In4Ga2P3As3 (space group Cm) (under uniaxial strain of +2% in the [001] direction, other dimensions fixed) was studied in DFT-PBEsol, where its E_strain equals 2.840 meV/atom and its uniaxial stress (tension positive) equals 1.883 GPa.